First-principles data

CdZn<sub>3</sub>O<sub>4</sub> (R3m)
functional: r²SCAN+D3(BJ)-ATM
hole effective mass (harmonic mean over directions): 0.425 m_0

BaAgGaSn2 (I4mm)
functional: DFT-r2SCAN
ρ × λ parallel to the c axis: 33.30 10⁻¹⁶ Ω m²

RbBe<sub>4</sub>As<sub>3</sub> (P4/mmm)
functional: MACE-MPA-0+D3(BJ) (machine-learned potential)
lowest Γ-point phonon frequency excluding acoustic modes (imaginary reported as negative): 55.08 cm⁻¹

InAl4N5 (Imm2)
functional: PET-MAD-S 1.6 (machine-learned potential)
modulus of rigidity (Hill average): 113.1 GPa
modulus of elasticity (Hill average): 282.2 GPa
Poisson's ratio ν<sub>H</sub> in the Hill approximation: 0.248
Vickers hardness (empirical model): 17.07 GPa
polycrystalline P-wave velocity: 8.871 km/s
polycrystalline transverse sound velocity: 5.135 km/s

RbLaO<sub>2</sub> (P6<sub>3</sub>/mmc)
functional: MACE-MPA-0 (machine-learned potential)
B<sub>0</sub>: 62 GPa

AgCu<sub>6</sub>Ge (P-6m2)
functional: DFT (LDA)
formation enthalpy: 0.02 eV atom⁻¹

TaMoN<sub>2</sub> (P-6)
functional: DFT-PBEsol
B<sub>0</sub>: 323 GPa

In3Al2N4As (R3m), -3% biaxial strain in the (10-10) plane, other dimensions held
functional: DFT-PBEsol
calculated electronic band gap: 0.00 eV

LaZrBiO6 (P312)
functional: DFT-HSE06
lowest Γ-point phonon frequency excluding acoustic modes (imaginary reported as negative): 85.62 cm⁻¹

CsRbO<sub>2</sub> (C222<sub>1</sub>)
functional: DFT-r2SCAN
hole effective mass (harmonic mean over directions): 4.557 m_0
max. Γ phonon freq. (computed cell): 825.3 cm⁻¹
E<sub>mix</sub> (ref. CsO and RbO, both Cmce): 6.354 meV atom⁻¹

Y<sub>4</sub>Sb<sub>2</sub>S<sub>3</sub> (P-3m1), lattice fixed to that of Bi<sub>4</sub>Sb<sub>2</sub>S<sub>3</sub>
functional: HSE06+D3(BJ)
remark: without LO-TO splitting
highest Γ-point phonon frequency: 267 cm⁻¹

CaMn<sub>3</sub>O<sub>6</sub> (R3)
functional: DFT-HSE06
net spin moment: 0.10 μB per atom

SrRu2S4O2 (C2), -2% biaxial strain in the (001) plane
functional: DFT-r2SCAN
DOS within ~0.2 eV of E<sub>F</sub>: 0.538 states/eV per atom
total energy per atom referenced to zero strain: 8.094 meV atom⁻¹
half-trace of the in-plane stress tensor (compression negative): -3.335 GPa

NbMnRuIr (F-43m), +1% biaxial strain parallel to (111)
functional: DFT-r2SCAN
remark: without LO-TO splitting
highest Γ-point phonon frequency: 237 cm⁻¹

K<sub>3</sub>H<sub>2</sub>F (Immm), under 1.5 GPa
functional: DFT-r2SCAN
lowest Γ-point phonon frequency excluding acoustic modes (imaginary reported as negative): 104.6 cm⁻¹
direction-averaged optical dielectric constant: 2.387
n<sub>∞</sub> (orientational average): 1.545

Sr<sub>2</sub>AuP (R-3m)
functional: DFT-r2SCAN
unit-cell parameter a: 4.519 Å
lattice parameter c: 21.40 Å
ρ<sub>calc</sub>: 5.308 g cm⁻³
average nearest-neighbour interatomic distance: 3.096 Å

In<sub>2</sub>Al<sub>2</sub>P<sub>3</sub>Sb (R3m)
functional: DFT-HSE06
atomic volume: 25.1 Å³ per atom

open-framework Si (Si24) (Cmcm), +3.38% shear, axes [010] and [001]
functional: DFT-r2SCAN
lowest Γ-point phonon frequency excluding acoustic modes (imaginary reported as negative): 59.00 cm⁻¹

Pb<sub>4</sub>SeTe<sub>3</sub> (Cmmm)
functional: PET-MAD-S 1.6 (machine-learned potential)
atomic volume: 33.8 Å³ per atom

Ca<sub>6</sub>HfO<sub>8</sub> (Fm-3m)
functional: DFT-HSE06
atomic volume: 14.5 Å³ per atom

white tin (Sn), -1.2% [100] uniaxial strain
functional: PET-OMat-S (machine-learned potential)
remark: without LO-TO splitting
highest Γ-point phonon frequency: 114 cm⁻¹
experiment: unstrained Sn (β-Sn, I41/amd): highest zone-centre phonon = 132.5 cm⁻¹ (Γ5 mode, neutron scattering)

monoclinic ZrMo<sub>2</sub>O<sub>8</sub> (C2/c), -2% [100] uniaxial strain
functional: DFT-PBEsol
ε(0): 13.4

BaLa2HfO6 (R3)
functional: DFT-r2SCAN
B<sub>0</sub>: 106 GPa

ZnTiN2 (I-42d)
functional: PBEsol on HSE06 bands + SOC
one-third of the trace of the electron mobility tensor at 300 K: 244.8 cm2/V·s
μ<sub>n</sub> (⊥ c, T = 300 K): 242.3 cm2/V·s
μ<sub>n</sub> (∥ c, T = 300 K): 249.8 cm2/V·s
directionally averaged hole mobility at 300 K: 74.13 cm2/V·s
in-plane (ab) hole mobility at 300 K: 78.80 cm2/V·s
μ<sub>h</sub> (∥ c, 300 K): 64.78 cm2/V·s

ZrRhNiCu (Pmmm)
functional: DFT-PBEsol
remark: without LO-TO splitting
highest Γ-point phonon frequency: 243 cm⁻¹

Mo<sub>8</sub>NbW (P-1), lattice fixed to that of Mo<sub>8</sub>CrW
functional: DFT-PBEsol
remark: without LO-TO splitting
highest Γ-point phonon frequency: 294 cm⁻¹

CsCuTe (P6<sub>3</sub>/mmc)
functional: DFT-r2SCAN
formation enthalpy: -0.70 eV atom⁻¹

InGeSb2 (R-3m)
functional: OFR2
calculated electronic band gap: 0.00 eV

Mg<sub>4</sub>Sc<sub>4</sub>ZnCu (Cmmm)
functional: DFT-r2SCAN
lowest Γ-point phonon frequency excluding acoustic modes (imaginary reported as negative): 44.77 cm⁻¹

half-Heusler ZrRhBi, +2% biaxial strain parallel to (001)
functional: SCAN
total energy per atom referenced to zero strain: 12.91 meV atom⁻¹
half-trace of the in-plane stress tensor (compression negative): 4.673 GPa

V8Au (I4/mmm), +2% biaxial strain in the (001) plane
functional: DFT-r2SCAN
remark: without LO-TO splitting
highest Γ-point phonon frequency: 332 cm⁻¹

InAlPBi (P-4m2)
functional: DFT-r2SCAN
formation enthalpy: -0.18 eV atom⁻¹